B3LYP-D4/C-PCM with no outer waters predicts that [AsO2(HO2)2]- (solvent: water) (distorted tetrahedral, singlet, ligand bound by 2 O, protonated at O ×2; ligand, in any protonation state: peroxide) has a bond length from As to the ligand's O of 1.831 Å and a bond length from As to oxo of 1.648 Å.
B3LYP-D4/C-PCM with no outer waters predicts that [AsO2(H3SiO4)(OH)]- (solvent: water) (tetrahedral, singlet, ligand bound by 1 O, protonated at O ×3; ligand, in any protonation state: silicate) has a bond length from As to the ligand's O of 1.787 Å, a shortest bond length from As to oxo of 1.648 Å, a longest bond length from As to oxo of 1.668 Å and a bond length from As to hydroxide of 1.773 Å.
B3LYP-D4/C-PCM with no outer waters predicts that [As(H3SiO4)(OH)2]⁰(aq) (trigonal pyramidal, singlet, ligand bound by 1 O, protonated at O ×3; ligand, in any protonation state: silicate) has a bond length from As to the ligand's O of 1.813 Å, a shortest bond length from As to hydroxide of 1.816 Å and a longest bond length from As to hydroxide of 1.836 Å.